harmonic transition-state theory on optB88-vdW//rev-vdW-DF2 predicts that the reaction SiHOC(CH3)(CHC(CH3)(O))* → SiOC(CH3)(CHC(CH3)(O))* + H* on Ni/Si-terminated NiSi(010) (axes b < a < c) (remark: the same calculation in rev-vdW-DF2 missed its lab check on barriers) has a log10 of the forward rate constant in s⁻¹ (200 °C) of 9.0, a log10 of the forward rate constant in s⁻¹ (300 °C) of 9.8, a log10 of the forward rate constant in s⁻¹ (400 °C) of 10.3 and a log10 of the backward rate constant in s⁻¹ (300 °C, per site at unit coverages) of 7.6.
harmonic transition-state theory on optB88-vdW//rev-vdW-DF2 predicts that cyclo[CH(O)CHCHCHCH]* → CHCHCHCH(CH)O* on Mo(111) (remark: the same calculation in rev-vdW-DF2 missed its lab check on barriers) has a log10 of the forward rate constant in s⁻¹ (200 °C) of 3.5, a log10 of the forward rate constant in s⁻¹ (300 °C) of 5.2, a log10 of the forward rate constant in s⁻¹ (400 °C) of 6.4 and a log10 of the backward rate constant in s⁻¹ (300 °C) of 3.9.
harmonic transition-state theory on optB88-vdW//rev-vdW-DF2 gives CHNH(ads) → CNH(ads) + H(ads) on the Ru(0001) surface (remark: the same calculation in rev-vdW-DF2 missed its lab check on barriers) a log10 of the forward rate constant in s⁻¹ (200 °C) of 6.5, a log10 of the forward rate constant in s⁻¹ (300 °C) of 7.7, a log10 of the forward rate constant in s⁻¹ (400 °C) of 8.6 and a log10 of the backward rate constant in s⁻¹ (300 °C, per site at unit coverages) of 6.8.
harmonic transition-state theory on r2SCAN+rVV10//rev-vdW-DF2 predicts that Ti(HF)(NH)F* dissociation into Ti(NH)F* and HF* on the N/Ti-terminated TiN(100) surface (remark: the same calculation in rev-vdW-DF2 missed its lab check on barriers; freeing the products takes more than this barrier; a reactant or product has no intact minimum) has a log10 of the forward rate constant in s⁻¹ (200 °C) of 10.1, a log10 of the forward rate constant in s⁻¹ (300 °C) of 10.6 and a log10 of the forward rate constant in s⁻¹ (400 °C) of 11.0.